BaCuP2 in Cmcm by DFT (r2SCAN) => bulk resistivity times mean free path along the axis where the product is largest 300 ×10⁻¹⁶ Ω m²